| formula | case | theory | remark | segregation energy from an interstitial site in bulk TiN (negative if bound) (most stable site) [eV] |
|---|---|---|---|---|
| interstitial Cu at the Σ5 (310)[001] symmetric tilt grain boundary in rock-salt TiN | 0.57 nm² per solute atom | PBEsol | not checked against measurements | -5.84 |